Compound, Space group, Case, Functional, Result
cubic Ba3Nb2O12Ti2, Pn-3m, -, HSE06, calculated Eg^dir 3.11 eV; crystallographic density Dx 5.83 g/cm3; E_compound − E_competing phases 67 meV atom⁻¹
rhombohedral BCs3S3, R-3c, -, r2SCAN, shear modulus of elasticity 7 GPa; elastic modulus 17 GPa
orthorhombic CdCsLiTe2, Cccm, -, r2SCAN+rVV10, magnetization M 0.00 μ_B/atom
orthorhombic Be3Se4Zn, Pmn21, -, r2SCAN, shear modulus of elasticity 47 GPa; elastic modulus 118 GPa
Nb2FeB2, P4/mbm, -, r2SCAN, heat of formation -0.66 eV/atom
monoclinic As2SbSi3, C2/m, -, r2SCAN+D4, crystallographic density Dx 3.97 g/cm3; E_compound − E_competing phases 53 meV atom⁻¹
tetragonal Hg4PdPt3, P4/mmm, (221) face, PBEsol, work function 4.65 eV
BaSrLaAlO5, Pnma, -, HSE06, magnetization M 0.00 μ_B/atom
tetragonal BaCa7O32W8, P-4, -, r2SCANh, heat of formation -2.84 eV/atom
orthorhombic As2CrO12Zr2, Pbcn, -, r2SCAN, crystallographic density Dx 3.41 g/cm3; E_compound − E_competing phases -11 meV atom⁻¹; cohesive energy Ec 5.51 eV/atom
NaTl4Nb3O14, R-3m, -, r2SCAN, heat of formation -1.89 eV/atom
hexagonal CsDySSe, P63mc, -, "the study of doping limits (r2SCAN+rVV10, against HSE06's band edges)", "VBM-referenced Fermi energy at the hole-doping limit -0.38 eV; depth of the n-type pinning level below the bottom of the conduction band -0.83 eV; higher of the two doping limits, each measured into the gap from its band edge -0.38 eV"
NaTlF4, P63mc, (10-10) surface, r2SCAN+rVV10, IE (semilocal DFT) 9.47 eV; semi-local DFT electron affinity (EA) 6.28 eV
K3Mg2SbO6, C2/m, -, r2SCAN+rVV10, heat of formation -2.21 eV/atom
cubic Cu3Er3Sb4, I-43d, -, r2SCAN, crystallographic density Dx 9.17 g/cm3; E_compound − E_competing phases -2 meV atom⁻¹
triclinic GeLu3O24V7W, P1, -, HSE06, heat of formation -2.68 eV/atom